Calculated properties

interstitial oxygen in amorphous InGaZnO4 quenched at 270 K/ps, mean over sites; DD-PBE0 (remark: a learned potential made the glass; not checked against measurements; it may sooner change its charge at some sites; a lower hop is often missed); lowest single-hop barrier (charge -2, the spare oxide ion moves on) 0.80 eV